DFT results

At the rev-vdW-DF2 level, Sn on B's site in free-standing monolayer h-BN shows a ground-state charge for electron chemical potential at midgap of -1 e.
According to r2SCAN meta-GGA, an O atom (bonded to 1 In and 2 Ga; 3.80 Å from the defect) at an O vacancy holding one H (charge -1; as H on metal; the missing O was bonded to 2 Ga and 2 Zn; nearest metals Ga at 1.8 Å, Zn at 2.5 Å, Ga at 2.9 Å, In at 3.3 Å and Zn at 3.5 Å) in low-density amorphous InGaZnO4 (5.24 g/cm³) (remark: such values missed their lab check; a learned potential made the glass; it may ionize in a larger cell; metals trap two of the electrons, and in HSE06 such forms are almost never as stable as charge +1; includes a lasting rearrangement of the glass) has a C_Q(¹⁷O) of 5.34 MHz and an asymmetry parameter η of the electric field gradient tensor of 0.28.
According to PBEsol on HSE06 geometries, a pair made of a vacancy on the oxygen sublattice and a hydrogen interstitial (V_O–H_i) in α-aluminium oxide (charge 0, spin 1/2, about C1 symmetry, nucleus: Al with 1 H at 1.65 Å and 5 O at 1.85 to 2.00 Å, 3.43 Å from the atom with the most spin) (remark: this charge is never the stable one; the isotropic part lacks core polarization) has a ²⁷Al isotropic hyperfine coupling constant of 251 MHz and an axial part b of the aluminum-27 hyperfine interaction (A∥ = A_iso + 2b) of 10.9 MHz.
At the PBE0-D3(BJ)//ωB97X-D3(BJ) level, gaseous HfCpH2⁻ (singlet, anion of: (cyclopentadienyl)dihydridohafnium) (remark: a ground state's spin is unsure) shows a singlet-to-triplet electronic energy change of -0.09 eV.
According to r2SCAN on r2SCAN+rVV10 geometries, an O atom (in C2HO3Ru; bonded to C; one of 2 alike) of the adsorbed product of the step O-Ru(C5H5)(CO)2* + H2O → O-Ru(OH)(CO)2* + CpH (earlier: RuCpEt(CO)2 binds at O-H and loses Et as C2H6) on silanol-terminated SiO2 (α-cristobalite, (101) face) with 4.9 single ≡Si–OH sites per nm² (surface coverage 0.61 nm⁻²) (remark: the product may have lower forms) has an atoms-in-molecules (AIM) charge on O in the ground state of -1.10 e, a Bader charge on core-ionised O, counting the hole's positive charge of -0.64 e, a core-hole-induced increase in the adsorbate's Bader electron count (overestimates CT) of 0.26 and a range of initial-state O 1s core-level shifts among like atoms (max − min) of 0.18 eV.
According to r2SCAN meta-GGA, wurtzite GaN containing 33.3 at.% scandium relative to total cations ((0001) epitaxial film, +2% biaxial strain, alloy modeled by one Ga32Sc16N48 SQS) (remark: not checked against measurements) has a unit-cell parameter a of 3.371 Å and a c of 5.095 Å.
According to r2SCAN+rVV10, an isolated slab of 2 cation layers cleaved from bulk rutile TiO2 (P42/mnm) along the (100) plane (zero adsorbate coverage) (remark: not checked against measurements; the film left that phase as it relaxed, and what it became depends on the search; the k-mesh can miss a band edge) has a two-surface average ionization energy (IE) of 9.06 eV, an average electron affinity (EA) of the top and bottom surfaces of 5.09 eV and a calculated E_gap (counting any surface states) of 3.97 eV.
According to ωB97X-D3(BJ), the pre-reactive complex in the gas-phase reaction of RhCl(CO)2 with (CH3)2NNH2 forming Rh(CH3N(CH3)NH)(CO)2 and HCl (in the singlet electronic state) has a hydrogen–chlorine distance for the bond that the reaction forms of 2.34 Å and a MBO(H–Cl) for the bond formed during the reaction of 0.08.